Simulation summary

## O-vacancy defect in an a-In-Zn-O film composition of In:Zn = 1:3 (atomic), sample #6, 153 atoms
HSE06 (relaxed in HSE06) results
remark: a learned potential made the glass; not checked against measurements; the RPA puts such levels lower in energy
transition level below conduction band (+2/0, between each charge's most stable site): -0.53 eV

## hcp-Ru asymmetric 77° (9 -5 -4 -3)/(-3 8 -5 -7) grain boundary with O impurities, minimum-energy arrangement found, solute density 8.69 atoms nm⁻²
PBEsol + Landauer transport results
remark: the same calculation in r2SCAN missed its lab check on pure metals' clean boundaries; the solute changed the boundary's structure; a lower structure may exist
specific resistance added to the clean boundary's: 0.286 fΩ m²
specific resistance: 0.992 fΩ m²
mean electron reflection probability (incident from the (9 -5 -4 -3) grain): 59.6 %
mean electron reflection probability (incident from the (-3 8 -5 -7) grain): 62.6 %
Landauer conductance per area: 0.6162 ×10¹⁵ S/m²

## tetragonal PTO (space group P4mm, no. 99), point defect F_{i}
HSE results
distance from the F atom to its nearest neighbour, Ti (charge -1): 2.12 Å

## HfPdGe (space group P21/m), r2SCAN structure, axes b < a < c
GGA-PBEsol results
product ρλ of resistivity and mean free path (constant mean free path, from the conductivity's mean over directions): 49.3 ×10⁻¹⁶ Ω m²

## the reaction SiC* → C* + Si* on Al-terminated RuAl(100)
harmonic transition-state theory on optB88-vdW//rev-vdW-DF2 results
remark: the same calculation in rev-vdW-DF2 missed its lab check on barriers
log10 of the forward rate constant in s⁻¹ (200 °C): 3.0
log10 of the forward rate constant in s⁻¹ (300 °C): 4.8
log10 of the forward rate constant in s⁻¹ (400 °C): 6.0
log10 of the backward rate constant in s⁻¹ (300 °C, per site at unit coverages): 6.7

## cubic diamond (carbon), point defect Mg_{i}, electrically neutral, 1x10^20 defects/cc
PBEsol (partly with r2SCAN force constants) + T-matrix and Boltzmann transport results
remark: the same calculation in r2SCAN missed its lab check; from a small supercell, whose images affect the defect strongly
lattice thermal conductivity at 200 K: 927 W/(m K)
lattice thermal conductivity at 400 K: 371 W/(m K)
lattice thermal conductivity at 600 K: 314 W/(m K)

## bare Pt(111), tetrakis(dimethylamido)hafnium adsorbed on a full inhibitor layer of 3-hexyne (bound by hexyne → C6H9* + ½ H2; 3.0 per nm²), less one molecule per cell,, 1.67 nm² cell, gas at 10 Pa
transition-state theory on rev-vdW-DF2//r2SCAN+rVV10 results
remark: not checked against measurements; with estimated vibrations
log10 of the equilibrium fractional coverage by the intact molecule, ignoring reactions (250 °C): -7.5

## CCHCHC adsorbed on the (110) facet of tetragonal-phase MoSi2 terminated by molybdenum and silicon
rev-vdW-DF2 results
shortest bond from adsorbate C to surface Si: 1.79 Å
shortest bond from adsorbate C to surface Mo: 2.37 Å
longest C-C bond length within the adsorbate: 1.45 Å
C-H bond length within the adsorbate: 1.09 Å

## gaseous Rh(acac)(CO), acac: acetylacetonate
ωB97M-V//ωB97X-D3(BJ) results
energy of the triplet relative to the singlet: 34.5 kJ/mol

## tetragonal P42/nmc ZrO2 with Pb substituting 6.25% of the cation sites and charge-compensating vacancies on 3.12% of the O sites, stress-free, Zr30Pb2O62 SQS supercell, one configuration
GGA-PBEsol results
remark: not checked against measurements
shortest edge of the pseudocubic cell: 5.104 Å
middle edge of the pseudocubic cell: 5.145 Å
longest edge of the pseudocubic cell: 5.145 Å

## Pd3Tl2Se2 (palladium thallium selenide) (space group R-3m, no. 166), structure optimized with r2SCAN
HSE06 + Boltzmann transport with a constant mean free path results
remark: not checked against measurements
transverse orbital magnetoresistance Δρ/ρ (averaged over three axes, with field times mean free path at 100 T nm): 3.5 %
transverse orbital magnetoresistance Δρ/ρ (averaged over three axes, with field times mean free path at 1000 T nm): 90 %
longitudinal orbital magnetoresistance Δρ/ρ (averaged over three axes, with field times mean free path at 100 T nm): 2.0 %
longitudinal orbital magnetoresistance Δρ/ρ (averaged over three axes, with field times mean free path at 1000 T nm): 39 %

## InGaZnO4 (amorphous, low density, 5.24 g/cm³), O atom (bonded to 1 In, 1 Ga and 2 Zn at 1.87 to 2.38 Å), non-defective cell, melt-quench realization 8
r2SCAN with semicore states results
remark: such values missed their lab check; a learned potential made the glass
quadrupole coupling C_Q of ¹⁷O: -3.19 MHz

## monoclinic NbTe2 (space group C2/m), r2SCAN structure, axes b < c < a
LAK + Boltzmann transport with a constant mean free path results
remark: not checked against measurements; without dispersion, so weakly bound layers or chains may lie too far apart
transverse orbital magnetoresistance Δρ/ρ (averaged over three axes, with field times mean free path at 100 T nm): 3.2 %
transverse orbital magnetoresistance Δρ/ρ (averaged over three axes, with field times mean free path at 1000 T nm): 64 %
longitudinal orbital magnetoresistance Δρ/ρ (averaged over three axes, with field times mean free path at 100 T nm): 2.2 %
longitudinal orbital magnetoresistance Δρ/ρ (averaged over three axes, with field times mean free path at 1000 T nm): 34 %

## gas-phase dissociative electron attachment e⁻ + AlMe2(OH) → AlMe(OH)⁻ + CH3
r2SCAN-D4//ωB97X-D3(BJ) results
remark: not checked against measurements
thermochemical threshold energy at 0 K: 2.35 eV

## O vacancy with added N near the amorphous Al2O3/amorphous InGa3Zn2O8 interface, depth in a-Al2O3 = 5.2 Å, relative to interface 1
HISS results
remark: one site in one model; a lower structure may be missing; not checked against measurements
binding energy (positive if bound) relative to a free N atom (charge +2 before and after): 2.25 eV
binding energy (positive if bound) relative to a free N atom (Fermi level at the VBM of amorphous InGa3Zn2O8): 4.41 eV
binding energy (positive if bound) relative to a free N atom (Fermi level at mid-gap of amorphous InGa3Zn2O8): 2.50 eV
binding energy (positive if bound) relative to a free N atom (Fermi level at the CBM of amorphous InGa3Zn2O8): 6.17 eV

## Mo(110)/VSi2(0001) (bcc/C40) heterostructure, bottom-to-top order, 10:4 surface-cell match, maximum strain 0.8%, 4° twist between close-packed rows of successive crystals
GGA-PBEsol results
remark: the same calculation in r2SCAN missed its lab check; an idealized interface
work of adhesion (between the lower Mo and the upper VSi2): 4.69 J/m²

## anatase titania (space group I41/amd, no. 141), point defect Fe_{Ti}, charge -1, spin 5/2, about D2d symmetry, nucleus: Ti with 6 O at 1.87 to 1.99 Å, 3.75 Å from the atom with the most spin, mean of 4 alike
HSE results
remark: hardly checked against measurements for such a metal
isotropic ⁴⁷Ti hyperfine coupling a: -0.60 MHz
axial ⁴⁷Ti hyperfine coupling b (A∥ = a + 2b): -0.19 MHz

## cyclo[C(CH3)CH2CH2CHCHCH](ads) on Mo(110)
rev-vdW-DF2 results
zero-point energy change on adsorption: -0.11 eV
net Bader charge on the adsorbate: -1.04 e
work function change on adsorption (one adsorbate per 1.12 nm²): -0.82 eV
highest harmonic wavenumber of the adsorbate: 3049 cm-1

## Cu (space group Fm-3m), interstitial F at the 1/2⟨110⟩ edge dislocation, Burgers vector 1/2⟨110⟩, line along ⟨112⟩, glide plane (111), one defect per 8.7 Å of line
r2SCAN on PBEsol geometries results
remark: this method missed its lab check
binding energy to the dislocation (positive if they attract): 1.13 eV

## epitaxial In0.5Ga0.5As on InP(001) with no misfit strain relaxation, In atom (bonded to 4 As at 2.62 Å; 8.1 Å into the In0.5Ga0.5As from the interface) in a stack
PBEsol ΔSCF on HSE06 geometries results
remark: atoms' shifts narrowly missed their lab check; one small model of the interface; the alloy is an ordered stand-in
core-level In 3d binding-energy shift (relative to the mean line inside the In0.5Ga0.5As): -0.01 eV
initial-state part of the In 3d shift (relative to the mean line inside the In0.5Ga0.5As): -0.01 eV
final-state (screening) part of the In 3d shift (relative to the mean line inside the In0.5Ga0.5As): 0.00 eV

## zinc-blende SiGe, point defect B_{Ge}, an ordered alloy, charge -1, Td symmetry, local vibrational mode: the highest of 2, 3-fold degenerate
RPBE at r2SCAN's lattice results
harmonic wavenumber (64-site cell, one k-point): 610 cm-1

## the gas-phase silylation SiHCl3 + Si2H6 → SiH3SiHCl2 + SiH3Cl
transition-state theory with Eckart tunneling on CCSD(T)//ωB97X-D3(BJ) results
remark: not checked against measurements
log10 of the rate constant in cm³ molecule⁻¹ s⁻¹ (100 °C, high-pressure limit): -51.6
log10 of the rate constant in cm³ molecule⁻¹ s⁻¹ (200 °C, high-pressure limit): -43.8
log10 of the rate constant in cm³ molecule⁻¹ s⁻¹ (300 °C, high-pressure limit): -38.6
log10 of the rate constant in cm³ molecule⁻¹ s⁻¹ (400 °C, high-pressure limit): -35.0

## amorphous In-Ga-Zn oxide (In:Ga:Zn = 3:1:2), O atom (bonded to 1 In, 1 Ga and 1 Zn; 3.51 Å from the defect) at an O vacancy (charge 0; the missing O was bonded to 1 In, 2 Ga and 1 Zn; nearest metals In at 1.7 Å, Ga at 2.0 Å, Zn at 2.1 Å, Ga at 2.2 Å and In at 3.7 Å)
LAK on r2SCAN geometries results
remark: such values missed their lab check; a learned potential made the glass; it may ionize in a larger cell
quadrupole coupling C_Q of ¹⁷O: 4.52 MHz

## gas-phase ion-pair formation e⁻ + Ni(CO)2(PMe3) → Ni(CO)2⁻ + PMe3⁺ + e⁻
B2GP-PLYP-D3(BJ)//ωB97X-D3(BJ) results
remark: not checked against measurements; the double hybrid and the other functionals disagree; spin-contaminated
thermochemical threshold energy at 0 K: 10.91 eV